* Al4InP2Sb3 in Imm2: DFT-LDA (remark: doubtful: it includes the strain energy of another functional's geometry) excess enthalpy over a mechanical mixture of Imm2 In5P2Sb3 and Imm2 Al5P2Sb3 11.62 meV/atom